Computed values

Task: estimate the r2SCAN + transition-state theory with a kT/h prefactor result for a Si dangling bond bonded to three C atoms near the interface between nitrided SiO2 and the polar faces of 4H-SiC (0.7 Å into the 4H-SiC from interface 1, the Si face, (0001), of 4H-SiC against nitrided SiO2, total charge 0, reaction: Si-H + HCl → Si-Cl + H2) (remark: one path at one site in one model; the products have a lower arrangement; not checked against measurements).
Answer: log10 k_r (s⁻¹, ZPE-corrected, T = 125 °C) -1.0 and log10 k_r (s⁻¹, ZPE-corrected, T = 400 °C) 4.9

Q: What does HSE06 + transition-state theory with a kT/h prefactor give for an As dangling bond (back-bonded to two Ga and one In) near the Al2O3/In0.5Ga0.5As(110) interface (1.1 Å into the In0.5Ga0.5As from interface 2, the lower (110) face of In0.5Ga0.5As against Al2O3, total charge 0, reaction: As-H → bare As + H in a nearby bond) (remark: one path at one site in one model; the bonds that change differ from those named; the products have a lower arrangement; not checked against measurements)?
A: The log10 k_r (s⁻¹, ZPE-corrected, T = 125 °C) is 8.2 and the log10 k_r (s⁻¹, ZPE-corrected, T = 400 °C) is 10.4.

Task: estimate the r2SCAN + transition-state theory with a kT/h prefactor result for an O vacancy near the interface of HfSiO4 on Si(001) (2.7 Å into the amorphous HfSiO4 from interface 1, the upper (001) face of Si against HfSiO4, total charge +1, reaction: H in the O vacancy → the vacancy + H on a nearby anion) (remark: one path at one site in one model; the products have a lower arrangement; not checked against measurements).
Answer: log10 k_r (s⁻¹, ZPE-corrected, T = 125 °C) 11.0 and log10 k_r (s⁻¹, ZPE-corrected, T = 400 °C) 12.0